Simulation summary

At the r2SCAN+rVV10 level, a surface O atom (bonded to H and 2 Mg, and to Si of the adsorbate; donating an H bond to Cl; 0.3 Å above the adsorbate-free surface's top heavy atom; one of 2 alike) beside reacted SiH2Cl2 (split into SiH2 (on O) and 2 × Cl (with no bond to the surface)) on hydroxylated MgO(111), with 13.1 bridging OH per nm² (coverage 1.09 per nm²) (remark: other products may be lower) shows a bonded O–H distance of 1.09 Å, a shortest O–Mg bond of 2.20 Å, a largest bonded O–Mg distance of 2.22 Å, a distance from surface O to the bonded Si atom of the adsorbate of 1.69 Å and a H···Cl distance of the donated hydrogen bond of 1.73 Å.
According to HSE06, N on O's site next to Si on Y's site in cubic Y2O3 in Ia-3 (charge +3, spin 1/2, on the Y site with 6 O at a mean 2.28 Å, about C1 symmetry, nucleus: O with 1 N at 1.38 Å and 3 Y at 2.30 to 2.55 Å, 1.38 Å from the atom with the most spin) has an integrated p spin density inside the atomic PAW sphere of 0.152 electrons.
According to r2SCAN, an O atom (bonded to 1 In and 2 Ga; 3.99 Å from the defect) at interstitial H (charge -1; as a hydroxyl; nearest metals Ga at 2.6 Å, Ga at 2.7 Å, In at 2.9 Å, Ga at 3.0 Å and Ga at 3.4 Å) in amorphous InGaZnO4 (remark: such values missed their lab check; a learned potential made the glass; metals trap two of the electrons, and in HSE06 such forms are almost never as stable as charge +1; includes a lasting rearrangement of the glass) has a ¹⁷O NMR quadrupolar coupling parameter C_Q of 5.00 MHz and an electric-field-gradient (EFG) asymmetry η of 0.20.
At the HSE06 level, Ca on Hf's site next to N on O's site in monoclinic HfO2 in P21/c (in its lowest form at each charge) (remark: the supercell may bias an open shell's anisotropy; not checked against measurements) shows a formation energy relative to the unstrained crystal at -1.5% hydrostatic volume strain, defect charge 0 of 131 meV, a formation energy relative to the unstrained crystal at +1.5% hydrostatic volume strain, defect charge 0 of -121 meV, an E_form(ε_biax = -2%) − E_form(ε_biax = 0), (001) plane, q = 0 of 326 meV, an E_form(ε_biax = +2%) − E_form(ε_biax = 0), (001) plane, q = 0 of -354 meV, a change in defect formation energy at -1% strain under uniaxial stress along [100], charge state 0 of 52 meV and a change in defect formation energy at +1% strain under uniaxial stress along [100], charge state 0 of -52 meV.
According to r2SCAN+rVV10, the band of the symmetric Si-H stretch of SiH3 bonded to Ge (one mode per cell) at the reacting site after the step SiH4(g) → SiH3* + H* (at the two atoms of one dimer (bare Ge and bare Ge)) on otherwise Cl-terminated Ge(001)-2×1 (lateral cell size 2.6 nm²) (remark: not checked against measurements; the product may have lower forms) has an I_IR per cell (E ⊥ surface) of 11 km/mol.
According to r2SCAN+rVV10, the reaction Si-O + CH3OH → Si-OCH3 + H-O of one molecule with one Si-O bond in amorphous SiO2 with one OH group to six Si (modelled as Si36O75H6) (at one 1.61 Å bond picked for a low product, with the attacked Si bonded to 4 O, and the leaving O to 2 Si at an angle of 141° to the bond) (remark: the glass is a bond-switching model) has a change in zero-point energy on forming the prereaction complex from the gas-phase molecule and the empty glass of 0.09 eV, a zero-point energy (ZPE) contribution to the transition state energy, referenced to the isolated molecule and the empty glass of -0.04 eV and a ZPVE contribution to the reaction energy ΔE_r (w.r.t. the gas-phase reactant and guest-free glass) of 0.06 eV.
According to LAK on r2SCAN geometries, an O atom (bonded to 3 In and 1 Zn; 2.51 Å from the defect) at interstitial H (charge -1; as H on metal; nearest metals In at 1.9 Å, In at 2.0 Å, Zn at 2.7 Å, Ga at 2.9 Å and In at 3.4 Å) in amorphous indium gallium zinc oxide with an atomic ratio of In:Ga:Zn = 3:1:1 (remark: such values missed their lab check; a learned potential made the glass; usually not the lowest form at this charge) has a ¹⁷O NMR quadrupolar coupling parameter C_Q of 1.00 MHz.
According to PBEsol on r2SCAN geometries, Ga diffusion by exchange with a vacancy in Ti2CN in No. 141 (ordered-alloy cell, substitutional defect at Ti as a complex with a Ti monovacancy) (remark: not checked against measurements; activation energies built on it missed their lab check) has an activation energy for migration in three dimensions of 4.20 eV and an energy of the highest solute–vacancy exchange transition state above the lowest-energy solute–vacancy pair of 1.35 eV.